First-principles data

Task: estimate the PBEsol+DMFT result for full-Heusler ScCo₂Sn (+3% (001) biaxial strain).
Answer: max. long-lived d moment (PM state) 0.525 Bohr magnetons, instantaneous d-shell moment (maximum over sites) 1.456 Bohr magnetons and quasiparticle mass enhancement factor m*/m_b 2.156

Task: estimate the HSE06 result for cubic ZrAuGa (F4̄3m, cubic).
Answer: calculated minimum direct band gap 1.030 eV

Task: estimate the LDA result for rhombohedral ordered In₀.₅Al₀.₅Sb (R3m, rhombohedral) (remark: doubtful: it includes the strain energy of another functional's geometry).
Answer: E_f -0.1 eV atom⁻¹

Task: estimate the TASK result for trigonal ZrSn₂S₃Se₃ (P3m1, trigonal).
Answer: CBM effective mass 0.57 m_e

Q: What does r2SCAN give for cubic BeZn₃S₄ (P4̄3m, cubic)?
A: The m_h* (harmonic average over directions) is 0.478 m_e and the formation energy referenced to the F4̄3m phases of ZnS and BeS is 19.46 meV/atom.

Q: What does r2SCAN give for GaAl3N4 (R3m) (at 12 GPa)?
A: The relative volume variation is -5.062 %.

Q: What does PBEsol give for CuGaSnTe4 (I-4)?
A: The elastic modulus C44 is 21.67 GPa, the polycrystalline Poisson's ratio ν (Hill average) is 0.253, the isotropic aggregate V_P is 3.040 km/s, the polycrystalline shear wave velocity is 1.749 km/s and the elastic Debye temperature θ_D is 186.0 K.

Q: What does r2SCAN give for tetragonal Ta₅Hg (P4/mmm, tetragonal)?
A: The E_f is 0.2 eV atom⁻¹.